DFT-PBEsol predicts that vanadium-site Si (Si<sub>V</sub>) in A15 V<sub>3</sub>Ge [Pm-3n, #223] (1 in every 24 substituted) has a substitutional energy of -0.15 eV.
DFT-HSE06 gives La-site Gd (Gd<sub>La</sub>) in BaLaO [P4/nmm, #129] (1 in every 8 substituted) (remark: doubtful: the cell isn't fully relaxed) a substitutional energy of -0.14 eV.
DD-r2SCANH gives Cu2K3RbAs2 [Pm] a calculated largest energy gap near the Fermi level of 2.275 eV and a calculated HOMO-LUMO gap of 2.275 eV.
TM gives the (11-20) surface of IrB3 [P63/mmc] (5.8 Å film) a calculated band gap of 0.00 eV.
DFT-r2SCAN predicts that a neutral Pd vacancy (next to 2 Ca, 8 Pd and 2 Y) in CaYPd6 [P4/mmm] (32-atom cell) has an electronic density of states near the Fermi level (within about 0.4 eV) of 0.598 states/eV per atom.
r2SCAN+SOC gives a neutral S-on-Te antisite (next to 2 Nb and 1 W) in a sheet of NbWS2Te2 (36-atom cell) (remark: doubtful) a workfunction of 5.09 eV.
DFT-HSE06 gives the (110) surface of GaVO4 [Cmcm] (9.2 Å film) a calculated direct gap E<sub>g</sub>,dir of 1.822 eV.
r2SCAN+SOC predicts that the Y<sub>3</sub>GeTe<sub>2</sub>(11-20) surface [P-3m1, #164] (8.5 Å slab) has an electronic density of states near the Fermi level (within about 0.2 eV) of 0.488 states/eV per atom.
DFT-r2SCAN gives Ni-site Cu (Cu<sub>Ni</sub>) in VNiP [P-62m, #189] (1 in every 9 substituted) a substitutional energy of 1.14 eV.
DFT-PBEsol predicts that double perovskite MgSm2IrO6 (remark: doubtful) has a magnetic moment of 0.90 μB/atom.
PBEsol+U gives CaCu3SiGe3O12 [R-3] a largest local spin magnetic moment μ<sub>spin</sub> of 0.688 μB.
DFT-r2SCAN predicts that Cu<sub>2</sub>ZnSnO<sub>4</sub> [C2/m, #12] has a cell length a of 11.70 Å, a unit-cell edge length b of 3.159 Å and a unit-cell parameter c of 5.459 Å.
HSE12s predicts that Au<sub>8</sub>In [C2/m, #12] has a calculated band gap of 0.00 eV.
DFT-PBEsol predicts that Ba2Pt4InSn [P-3m1] (remark: without LO-TO splitting) has a highest optical phonon frequency at Γ of 194 cm⁻¹.
OFR2 gives a neutral vacant Zr site (Va<sub>Zr</sub>) in Sc<sub>3</sub>Zr [C2/m, #12] (32-atom simulation cell, Sc-rich chemical potentials) (remark: doubtful: it includes the strain energy of another functional's geometry) a formation energy of 1.79 eV.
r2SCAN+SOC predicts that a neutral vacant Cu site (Va<sub>Cu</sub>) (site 1 of 2) in AuCu<sub>3</sub> [I4/mmm, #139] (supercell of 32 atoms) has an electronic density of states near the Fermi level (within about 0.4 eV) of 0.296 states/eV per atom.
HISS gives the MgLu<sub>2</sub>TiO<sub>6</sub>(11-20) surface [R-3, #148] (5.4 Å slab) a calculated band gap of 5.79 eV.
r2SCAN+D3(BJ) gives Zr2SSe3 [P-1] (remark: doubtful: it includes the strain energy of another functional's geometry) a heat of formation of -1.65 eV/atom.
r2SCAN+D3(BJ) gives Ga<sub>3</sub>PSb<sub>2</sub> [R3, #146] a calculated HOMO-LUMO gap of 0.051 eV.
MACE-MPA-0 (machine-learned potential) predicts that a neutral Hf vacancy (site 2 of 4) in Hf4NbCN4 [R3m] (30-atom cell, from the pure elements) has a formation energy of 3.87 eV.
DFT-PBEsol predicts that GaAl<sub>3</sub>As<sub>2</sub>PBi [Cm, #8] has a heat of formation of -0.25 eV/atom.
PET-OMat-S+D3(BJ) (machine-learned potential) gives a neutral Br vacancy (site 1 of 2) in NaAg2SbBr6 [R3] (30-atom cell, from the pure elements) a formation energy of 2.70 eV.
DFT-HSE06 gives the β-NaN<sub>3</sub>(10-10) surface (8.4 Å slab) a calculated band gap of 2.86 eV.
DFT-r2SCAN predicts that a neutral Mn-on-Al antisite (12-fold site) in Mn2CoAl3 [P4/mmm] (24-atom cell) has an electronic density of states near the Fermi level (within about 0.4 eV) of 0.494 states/eV per atom, a spin polarization ratio near the Fermi energy of -35.79 %, a net spin magnetization integrated over the cell of 25.55 μB and a largest local spin magnetic moment μ<sub>spin</sub> of 3.662 μB.